Calculated properties

OFR2 run on TaRh6Pt5 in Cmmm, neutral Rh vacancy (next to 7 Pt, 4 Rh and 1 Ta), 36-atom cell, from the pure elements (remark: doubtful: it includes the strain energy of another functional's geometry) finished: formation energy = 1.8 eV
HSE06 run on Ti3Pt2PdZnIn2 in No. 38, neutral Zn-on-Ti antisite (site 2 of 2), 27-atom supercell, referenced to the pure elements (remark: doubtful: it includes the strain energy of another functional's geometry) finished: formation energy = 1.0 eV
TM run on La8PtAs3Te4 in R-3m, neutral Te interstitial, 32-atom cell, from the pure elements (remark: doubtful: it includes the strain energy of another functional's geometry) finished: formation energy = -1.8 eV
PBEsol run on WSi4C5 in No. 160, neutral native W interstitial, 40-atom supercell, referenced to the pure elements finished: formation energy = 4.4 eV